DFT results

When 2H-YCuO2 (space group P63/mmc) is calculated with HSE06's gap, shifted by Allen-Heine-Cardona theory (r²SCAN) and a learned potential's expansion (of a structure that only it relaxed), the band gap energy E_g at T = 300 K (phonons calculated with r2SCAN) is 3.53 eV.